crystal; space group; case; functional; remark; result; measured
SbAsSe3; P3m1; -; HSE06 with spin-orbit coupling; -; theoretical band gap 0.59 eV; -
AgSc2AsTe2; R-3m; -; r2SCAN+rVV10; -; net moment 0.00 μB per atom; -
Ba3LaBi3; R3c; temperature: 900, bands: hse06, carriers: holes, doping: 19; perturbation theory (r2SCAN); -; electronic permittivity, as AMSET was given it 12.2; -
DyMgB4; Cmmm; (010) facet; r2SCAN meta-GGA; -; surface energy 2.00 J/m²; -
SnWO4; P21/c; -; r2SCAN meta-GGA; -; "density 8.72 g/cm³; energy above competing phases 51 meV/atom; cohesive energy 5.74 eV/atom; states at Fermi level 0.09 per eV per atom"; -
RaBeSiS4; I222; -; r2SCAN meta-GGA; -; "reflectance at 58.4 nm by TDDFT 13.4 %; reflectance at 30.4 nm by TDDFT 0.24 %; depth of absorption at 58.4 nm by TDDFT 12.0 nm; depth of absorption at 30.4 nm by TDDFT 204.0 nm; depth of absorption at 30.4 nm over that at 58.4 nm 17.0"; -
DyCuO3; Pnma; -; r2SCAN+U+rVV10 with independent particles and r2SCAN+U+rVV10's gap; -; "spread of the onset of absorption between polarisations 0.07 eV; electronic permittivity by independent particles 11.02"; -
(NO)(BF4); P212121; (010) facet; r2SCAN+rVV10; -; surface energy 0.24 J/m²; -
Sc2BiSe; P63/mmc; -; r2SCAN meta-GGA; -; resistivity at 300 K 50.6 μΩ cm; -
Ru2O3F; Amm2; double counting: following, bands: r2scan, kelvin: 600; r2SCAN+DMFT at 600 K; with mostly assumed scattering; paramagnet's electronic thermal conductivity at 600 K by DMFT 8.7 W/(m K); -
CuInCr4S8; F-43m; -; r2SCAN meta-GGA; -; energy of formation -0.99 eV per atom; -
PtAg3; Pm-3m; -; r2SCAN meta-GGA; -; bulk modulus 137 GPa; -
CaO2; C2/c; gap: G0W0; derived from HSE06, and from the Bethe-Salpeter equation (on r2SCAN's bands, from G0W0's gap), with any spin-orbit correction; -; photon energy of the first bright exciton, with its try's spin-orbit shift 6.00 eV; -
ordered Ge0.75Si0.25O2; C2/m; (100) facet; r2SCAN meta-GGA; -; surface energy 1.21 J/m²; -
low tridymite (SiO2); Cc; (001) facet; r2SCAN meta-GGA; may be polar; surface energy 1.94 J/m²; SiO2 (amorphous): mean surface energy 0.27 J/m² (surface enthalpy)
CuNiVO4; Cmcm; double counting: following, bands: r2scan, kelvin: 600, wavelength: 633; r2SCAN+DMFT at 600 K with no U on the anions, paramagnetic, at long wavelengths; -; long-wave refractive index by DMFT 2.44; -
Ga2Al4Sb3As3; I-42d; -; HSE06 hybrid DFT; -; theoretical band gap 1.67 eV; -
Hg2Mo2O7; P-1; -; r2SCAN with independent particles and HSE06's gap; -; "Abbe number 11.3; spread of the onset of absorption between polarisations 0.25 eV; electronic permittivity by independent particles 5.65; limiting solar efficiency of a film 500 nm thick 2.8 %; absorption coefficient at 589 nm 0.00 per μm"; -
Ca6Ta7N14; P-1; (-231) facet; r2SCAN meta-GGA; -; work function 2.05 eV; -
2H-MoS2; P63/mmc; -; HSE06 hybrid DFT; -; theoretical least direct gap 2.08 eV; -
BaFe3NiP12; R-3; -; r2SCAN meta-GGA; -; "shear modulus 136 GPa; Young's modulus 313 GPa"; -
NH4AlGeO4; Pna21; -; r2SCAN meta-GGA; -; volume 10.3 Å³ per atom; -
Fe5RuBe4Si6; I4/mmm; (101) facet, spin-paired calculation; r2SCAN meta-GGA; -; work function 4.74 eV; -
BaCu2Zn9; I41/amd; (310) facet; r2SCAN meta-GGA; -; surface energy 1.07 J/m²; -